First-principles data

| Compound | Functional | Remark | Rate per path of hopping in the easiest direction (25 °C) [s⁻¹] | Rate per path of hopping in the easiest direction (100 °C) [s⁻¹] | Rate per path of hopping in the easiest direction (250 °C) [s⁻¹] | Rate per path of hopping in the easiest direction (400 °C) [s⁻¹] |
|---|---|---|---|---|---|---|
| isolated Ti adatom on Cu(111) under 1.5% biaxial tensile strain | transition-state theory on PBEsol with r²SCAN+rVV10's prefactor | not checked against measurements; only a scale, as the barrier is under 3 kT | 8.1e+11 | 9.6e+11 | 1.2e+12 | 1.3e+12 |